Calculated properties

When CaTiO3 (perovskite, 8 f.u. cell, 3 Nd in place of Ca, 3 Al in place of Ti) (one quasi-random cell, stress-free) is calculated with r2SCAN+rVV10 (remark: not checked against measurements; the perovskite cell's tilts and polarity may come from its cation order), the energy of formation from the perovskites, 0.625 CaTiO3 + 0.375 NdAlO3 is 55.5 meV per formula unit.